Calculated properties

Q: What does r2SCAN give for CaBi2Se2S2 in R-3m?
A: The calculated density is 5.84 g cm⁻³ and the formation energy with respect to competing phases is 17 meV atom⁻¹.

Task: estimate the HSEsol result for YNaSe2 in R-3m, rhombohedral.
Answer: magnetic moment 0.00 μB per atom

Q: What does PBE give for LiB2F7 in P21, monoclinic?
A: The calculated density is 2.25 g cm⁻³, the formation energy with respect to competing phases is 22 meV atom⁻¹ and the cohesive energy of the solid is 5.11 eV per atom.

Q: What does HSE06 give for NbNaS6 in Cc, monoclinic?
A: The calculated smallest valence-to-conduction band separation at the same k-point is 2.58 eV.

Q: What does DD-RSH-CAM with spin-orbit coupling give for AgCsH2 in I4/mcm, tetragonal?
A: The calculated difference between the lowest direct and fundamental band gaps (E_dir − Eg) in DD-RSH-CAM is 0.91 eV.

Task: estimate the r2SCAN+U result for RuFeO3 in Pc, monoclinic.
Answer: maximum local moment m_max 3.83 μ_B, saturation magnetic polarisation Js 0.23 T, spin polarization ratio at the Fermi energy (absolute value) 100 % and lowest energy among non-FM spin configurations, referenced to FM -44.7 meV per magnetic atom

Task: estimate the r2SCAN+U result for Fe4MnMgO8 in C2/m, monoclinic.
Answer: magnetic moment 0.36 μB per atom

Q: What does r2SCAN give for V2MgO5 in Cmcm, orthorhombic?
A: The enthalpy of formation is -2.73 eV per atom.

Q: What does r2SCAN give for MnSiN2 in I-42d?
A: The calculated density is 4.36 g cm⁻³ and the cohesive energy of the solid is 5.42 eV per atom.
In the lab, MnSiN2 (β-NaFeO2 type, Pna21) shows a density of 4.22 g/cm³ (directly measured, not X-ray).

Task: estimate the r2SCAN+U result for V3Mg5O8 in C2, monoclinic.
Answer: volume 9.6 Å3/atom

Q: What does r2SCAN give for manganese(II) hexacyanoruthenate(II) in P-31m, trigonal?
A: The maximum local moment m_max is 4.23 μ_B, the saturation magnetic polarisation Js is 0.00 T and the lowest energy among non-FM spin configurations, referenced to FM is -11 meV per magnetic atom.

Q: What does r2SCAN give for Sr2AlSbO6 in P63mc?
A: The enthalpy of formation is -2.71 eV per atom.

Q: What does PBE give for ordered Mg0.5Zn0.5S in I-42d, tetragonal?
A: The enthalpy of formation is -1.12 eV per atom.

Task: estimate the PBE result for Co7Fe4Sc2 in R-3m, rhombohedral.
Answer: volume 12.6 Å3/atom

Q: What does r2SCAN+rVV10 give for CPNF2 in P21/m, monoclinic?
A: The magnetic moment is 0.00 μB per atom.

Q: What does PBE give for BaEr2CoO5 in Immm (remark: 4f moments left out)?
A: The magnetic moment is 0.00 μB per atom.

Task: estimate the r2SCAN result for cadmium phosphorus triselenide in R-3, rhombohedral.
Answer: enthalpy of formation -0.42 eV per atom

Task: estimate the HSE06 result for VTiF6 in R-3, rhombohedral.
Answer: Eg (HSE06) 1.37 eV

Q: What does r2SCAN give for Ba2CuTaO6 in Fm-3m?
A: The enthalpy of formation is -2.60 eV per atom.

Q: What does r2SCAN give for Ca2YTaO6 in P21/c?
A: The bulk modulus B0 is 153 GPa.

Task: estimate the r2SCAN+rVV10 result for PtBa in P63/mmc, hexagonal.
Answer: calculated density 9.24 g cm⁻³, formation energy with respect to competing phases -31 meV atom⁻¹, cohesive energy of the solid 5.03 eV per atom and DOS at the Fermi level 0.24 per eV per atom

Task: estimate the PBE result for ScLa2LiS5 in Cmc21, orthorhombic.
Answer: volume 21.5 Å3/atom

Task: estimate the r2SCAN result for tetraarsenic trisulfide in R3, rhombohedral.
Answer: magnetic moment 0.00 μB per atom

Q: What does r2SCAN give for Pt2CaSi2 in P4/nmm, tetragonal?
A: The enthalpy of formation is -1.01 eV per atom.